Calculated properties

PbVO2(SeO3)F in Pbca, no. 61, with r2SCAN cell and atomic positions; HSE06 with spin-orbit coupling; computed band gap: 4.00 eV [measured: PbVO2(SeO3)F (orthorhombic): band gap 2.69 eV]
rutile-type ruthenium(IV) oxide; RPBE; spin moment of Ru: 0.00 μB